Formula  Case  Theory  Remark  Nuclear quadrupole coupling constant C_Q of ⁷¹Ga [MHz]
amorphous InGaZnO4 of low density (5.53 g/cm³)  Ga atom (bonded to 4 O at 1.83 to 1.98 Å), defect-free, quenched sample 6  HSE06 on r²SCAN geometries  such values missed their lab check; a learned potential made the glass  22.0